First-principles data

## AuLiI₃Cl in Pc, no spin
r²SCAN+rVV10 results
energy of formation: -0.64 eV per atom

## MnNa₂SiO₄ in Pc
r²SCAN+U results
largest atomic moment: 4.04 μB
magnetisation: 0.00 T
lead of parallel spins over the best other order: -1 meV per magnetic atom

## In₂ZnCu₂Li₃ in I-4m2
r2SCAN results
density: 5.89 g/cm³
cohesive energy: 2.52 eV/atom
states at Fermi level: 0.20 per eV per atom

## ScLiSiO₄ in I-4
r2SCAN results
energy of formation: -3.03 eV per atom

## NaH₂Cl in P6₃/mmc
r2SCAN results
volume: 14.8 Å³ per atom

## NbMoF6 in P4/mmm
r²SCAN+U results
density: 3.58 g/cm³
energy above competing phases: 126 meV/atom
states at Fermi level: 0.15 per eV per atom

## HgAsO3 in P-31m
PBE results
energy of formation: -0.93 eV per atom

## Pd₈NiAs in C2/m
PBE results
density: 10.95 g/cm³
energy above competing phases: 44 meV/atom
cohesive energy: 3.86 eV/atom
states at Fermi level: 1.33 per eV per atom

## Na3Fe2SbO6 in C2/m
PBE results
largest atomic moment: 3.42 μB
magnetisation: 0.00 T
size of the spin polarisation at Fermi level: 0.0 %
lead of parallel spins over the best other order: -1 meV per magnetic atom

## AlTaO4 in C2/m
PBE results
calculated band gap: 4.15 eV

## Re₂SrGe₂ in I4/mmm
r2SCAN results
density: 10.44 g/cm³
energy above competing phases: 262 meV/atom
cohesive energy: 5.01 eV/atom
states at Fermi level: 0.64 per eV per atom

## Cs2CrSnCl6 in C2/c
r²SCAN+U+rVV10 results
density: 3.62 g/cm³
energy above competing phases: 18 meV/atom